First-principles data

Cu₄KP₂ in R3̄m, rhombohedral by r²SCAN+rVV10, from the optical spectrum -> free-carrier plasma energy 4.11 eV
InHf₂S in P6̄m2, hexagonal by phonons alone in r²SCAN, at 300 K -> electronic mean free path ℓ at T = 300 K calculated with r²SCAN 7.1 nm
SnYGe in Cmcm, orthorhombic by DFT (r2SCAN) -> average volume per atom 23.9 Å³/atom
Al₆Sc₇Li₇ in P4/mmm, tetragonal by DFT (PBEsol) -> density 2.26 g/cm3, DOS(EF) 0.44 per eV per atom
YbLa₂ in P3̄m1, trigonal by DFT (r2SCAN) -> density 6.68 g/cm3, energy of cohesion 3.29 eV per atom, DOS(EF) 1.31 per eV per atom
CsSeCN in P4/nmm, tetragonal by hybrid DFT (HSE06) -> theoretical smallest direct band-gap energy Eg,dir 4.67 eV
AgK₂AsBr₆ in Fm3̄m, cubic by r²SCAN+rVV10 -> average volume per atom 31.0 Å³/atom
ZrInS₂ in R3m, rhombohedral by DFT (r2SCAN) -> energy width ΔE of the transparent range above the lowest plasmon resonance 0.00 eV, spectral bandwidth of optical hyperbolicity 0.37 eV, C*ab 22, L* colour parameter 58, colour coordinate a* -9, b* -20
LiCl in F4̄3m, cubic by DFT (LDA) -> TDDFT absorption depth at 30.4 nm 571.5 nm, TDDFT absorption depth at 58.4 nm 14.1 nm, reflectivity at 30.4 nm (TDDFT) 0.16 %, reflectivity at 58.4 nm (TDDFT) 5.3 %, absorption length ratio L_abs(30.4 nm)/L_abs(58.4 nm) 40.6
Hg₇Sb₂OF₁₄ in P1, triclinic, NM calculation by DFT (r2SCAN) -> average volume per atom 20.6 Å³/atom
Cu₂Ac₃Ge₄(1 1 2) surface in C2/m, monoclinic by DFT (r2SCAN) -> work function 3.26 eV
CuYSi in P6₃/mmc, hexagonal by DFT (r2SCAN) -> theoretical energy gap 0.00 eV
BaSr3H4I4 in P4mm by DFT (r2SCAN) -> density 4.56 g/cm3, decomposition energy (negative if stable) 13 meV atom⁻¹, energy of cohesion 3.19 eV per atom
AuLi₁₀N₃ in Pmmm, orthorhombic by r²SCAN+rVV10 -> average volume per atom 12.3 Å³/atom
BaNaP in P6̄2m, hexagonal by DFT (r2SCAN) -> effective mass of electrons 0.44 mₑ
K2S in Fm-3m, carriers: holes by a thermal average over PBEsol's bands (fitted to HSE06's, with spin-orbit coupling) -> m*h,cond (HSE06 bands) 16.975 mₑ